1. K₂Cu₂PaS₄ (space group C2/m, monoclinic): r²SCAN largest spin moment within a sphere 0.72 μB